r²SCAN+rVV10 run on initially bare monoclinic WO3(001), after adsorbing 0.9 HCl per nm², 1.08 nm² cell finished: vacuum level offset between the modified and unmodified surfaces (modified minus unmodified), referenced to the bulk-like region of the slab = 0.19 eV